Simulation summary

Crystal & Symmetry & Case & Functional & Result \\
\hline
cubic Sr2AlAsO6 & Fm-3m & - & HSE & calculated direct band gap 3.293 eV \\
rhombohedral SbAsN6 & R3 & - & HSE & calculated direct band gap 1.899 eV \\
monoclinic Bi3AsS2Se4 & Cm & - & r2SCAN+D3(BJ) & calculated direct band gap 0.628 eV \\
cubic ZrPdSn & F-43m & -1% biaxial strain in the (111) plane & HSE & calculated direct band gap 1.408 eV; strain energy 3.537 meV/atom; average in-plane stress (tensile positive) -2.609 GPa \\
orthorhombic AlB2PAs2 & Imm2 & at 10 GPa & GGA-PBEsol & calculated direct band gap 0.928 eV \\
monoclinic In2C3N6 & C2/m & +1.5% uniaxial strain along [100] & HSE & calculated direct band gap 2.839 eV \\
trigonal CaMg2PAs & P3m1 & - & GW (G0W0@HSE06) & calculated direct band gap 3.206 eV \\
rhombohedral MgCdPt2O6 & R3 & - & vdW-DF3-opt1 & calculated direct band gap 0.994 eV \\
rhombohedral CaAl2B2O7 & R32 & at 2 GPa & GGA-PBEsol & calculated direct band gap 4.867 eV \\
triclinic GeB2ZrS3O3 & P1 & - & PBE0-1/3 & calculated direct band gap 4.575 eV; Voigt–Reuss–Hill shear modulus 20.70 GPa; aggregate Young's modulus Y (VRH) 54.14 GPa; Poisson's ratio (Voigt–Reuss–Hill average) 0.308; longitudinal sound velocity vl (polycrystalline) 4.882 km/s; polycrystalline shear wave velocity 2.572 km/s \\
orthorhombic Li3NbO4 & Imm2 & - & BLYP & calculated direct band gap 3.434 eV \\
tetragonal PbGeO4 & I41md & on the lattice of SnGeO4 & HSE & calculated direct band gap 2.392 eV \\